Calculated properties

ZrHfN$_{2}$ (R-3m); r²SCAN+SOC; near-Fermi-level density of states (DOS, window half-width ≈ 0.2 eV): 0.306 states/eV per atom; ⟨v$_{F}$⟩: 8.491 10⁵ m/s